{"compound": "H_i defect in amorphous Al-Sn-Zn oxide, cation ratio Al:Sn:Zn = 1:2:4", "method": "HSE06 (relaxed in HSE06)", "remark": "a learned potential made the glass; not checked against measurements; leaves out levels buried in the valence band; some of its traps are shallow in r2SCAN, and may ionise in a larger cell", "σ over sites of the occupied KS defect-level energy (q = -1, OH beside two trapped electrons) [eV]": 0.44}
{"compound": "OH-terminated α-cristobalite SiO2(101) with 4.9 single Si-OH groups per nm²", "system": "band of the bend of OH bonded to Hf and Si (mixed with the Si-O stretch of O bonded to Hf and Si; 2 modes per cell) at the reacting site after the step O-HfCl3* + MeNH2 → O-HfCl2(NHMe)* + HCl (earlier: HfCl4 binds at O-H and loses Cl as HCl), cell covering 1.6 square nanometres", "method": "rev-vdW-DF2", "remark": "such values missed their lab check in r2SCAN+rVV10; the product may have lower forms", "intensity-weighted centroid of the harmonic frequencies [cm^-1]": 1004}